Calculations on LuScO<sub>3</sub> (lutetium scandate) (C2/m) with DFT (PBE) yield a density of 6.732 g/cm3, an avg. NN distance r<sub>NN</sub> of 2.080 angstrom, a cell parameter a of 12.09 angstrom, a unit-cell edge length b of 3.260 angstrom, a unit cell dimension c of 6.990 angstrom and a cell angle beta (conventional cell) of 106.3 °.